1. ordered InAs0.5P0.5 (space group P-4m2): r²SCAN+rVV10 ω_max 329 1/cm, highest long-wavelength LO phonon frequency ωLO 324 1/cm, first moment of the normalized phonon density of states 176 1/cm, Debye temperature ΘD based on the mean phonon frequency ⟨ω⟩ 338 K, widest phononic band gap 59 1/cm, vibrational zero-point energy 32.8 meV per atom